Calculated properties

compound & system & functional & remark & E$_{f}$ (q = +1) [eV] \\
\hline
H_i in low-density a-InGaZnO$_{4}$ (ρ = 5.24 g/cm³) & mean over 6 sites with 2 In + 1 Zn around the hydroxyl's O, Fermi level at the conduction band minimum, against ½H2 & HSE06 hybrid DFT & a learned potential made the glass; not checked against measurements & -0.78 \\